{"compound": "Cr4NiGaC2", "space_group": "P-6m2", "system": "+0.75% uniaxial strain along [11-20]", "method": "DFT-r2SCAN", "calculated bandgap energy [eV]": 0.00}